Calculated properties

We ran DFT (PBEsol) on Ga1 Mn3 Se8 V1 in #160 (remark: doubtful) and found that its lattice parameter a is 7.133 Å and its length of lattice vector c is 16.86 Å.
When RhPd5Au3 in Imm2 is calculated with r2SCAN meta-GGA, the atomic volume is 15.8 Å³ per atom.
When the (100) surface of Mn5Ge in Cmmm (7.4 Å film) is calculated with optPBE-vdW (remark: doubtful), the magnetic moment per atom is 0.87 Bohr magnetons per atom.
When Be1 Cu2 S4 Sn1 in #5 is calculated with r2SCAN meta-GGA, the lattice parameter a is 7.506 Å, the lattice constant b is 10.44 Å, the length of lattice vector c is 5.306 Å, the crystallographic density D<sub>x</sub> is 4.329 g/cm³, the average nearest-neighbor distance ⟨d<sub>NN</sub>⟩ is 2.208 Å and the mean interatomic distance between tin and its 4 nearest neighbouring atoms is 2.428 Å.
We ran vdW-DF-cx on MgCdS2 in Cm and found that its m<sub>e</sub>* is 0.20 m0.
When an Al3 As1 Sb2(10-10) slab in #186 (3.7-Å-thick slab) is calculated with MGGAC, the calculated band gap E<sub>g</sub> is 2.64 eV.
When neutral V<sub>Se</sub> in Pt1 Se2 Ta1 Te2 in #164 (24-atom supercell, elemental reference states) is calculated with HSE06 hybrid DFT (remark: doubtful: it includes the strain energy of another functional's geometry), the formation enthalpy is 2.03 eV.
When vanadium trichloride in #162 is calculated with r2SCAN+D3(BJ), the maximum local spin moment is 1.815 μB.